Calculated properties

| Crystal | Symmetry | Case | Theory | Remark | Result |
|---|---|---|---|---|---|
| Hf2SnSSe5 | Cm | - | rVV10 | without LO-TO splitting | highest-frequency Γ mode without LO–TO splitting 284 cm-1 |
| ScRhZn4 | F-43m | +1.2% uniaxial strain along [001] | PBEsol+DMFT | - | long-time d-shell moment in the paramagnet (maximum over sites) 0.008 μ_B; maximum instantaneous local moment of a d shell 1.111 μ_B |